rSCAN gives LuZrNO2 (Pmma) a hole mass (harmonic mean over directions) of 0.536 m_e.
rSCAN predicts that MgCd4O5 (R3m) has a hole mass (harmonic mean over directions) of 0.337 m_e.
GGA-PBEsol predicts that KCs3BrICl2 (P4/mmm) (remark: doubtful) has a hole mass (harmonic mean over directions) of 1.013 m_e.
LDA predicts that MoO2Br2 (Cc) (applied [001]–[010] shear of +1.5%) has a hole mass (harmonic mean over directions) of 0.814 m_e, an energy relative to the unstrained cell of 0.429 meV/atom and a shear stress of 0.431 GPa.